Computed values

We ran DD-PBE0 on HSE06 geometries on Cl on O's site next to Y on Al's site in α-Al2O3 [R-3c] (charge +2, spin 1/2, about C1 symmetry, nucleus: Al with 6 O at 1.84 to 1.96 Å, 1.93 Å from the atom with the most spin) and found that its ²⁷Al nuclear quadrupole coupling constant (NQCC) is 3.47 MHz and its Voronoi spin population of the atom is -0.002 electrons.
We ran hybrid DFT (HSE06) on a pair made of a N vacancy defect and an Y-on-Al substitution in w-AlN (charge +2, spin 1/2, about Cs symmetry, nucleus: Al with 3 N at 1.82 to 1.85 Å, with the most spin, mean of 2 alike) and found that its ²⁷Al nuclear quadrupole coupling constant (NQCC) is 22.8 MHz, its quadrupolar asymmetry parameter ηQ is 0.25, its Voronoi spin population of the atom is 0.231 electrons, its integrated s spin density inside the atomic PAW sphere is 0.008 electrons, its l = 1 component of the spin population in the atom's PAW sphere is 0.032 electrons and its d-orbital spin population in the atom's PAW sphere is 0.010 electrons.